DFT results

When an O atom (bonded to 2 In and 1 Ga; 2.83 Å from the defect) at interstitial H (charge -1; as H on metal; nearest metals Zn at 1.7 Å, In at 1.8 Å, Zn at 2.9 Å, Ga at 3.2 Å and In at 3.4 Å) in amorphous InGaZnO4 (cooled at 270 K/ps) is calculated with r²SCAN (remark: not checked against measurements; a learned potential made the glass; usually not the lowest form at this charge; includes a lasting rearrangement of the glass; without the cell's charged background, about 0.2 eV higher per unit of positive charge; with the core hole its sign may differ), the initial-state chemical shift of the O 1s binding energy from its mean in the defect-free film is -0.15 eV and the change in the atom's initial-state O 1s binding energy on introducing the defect is -0.36 eV.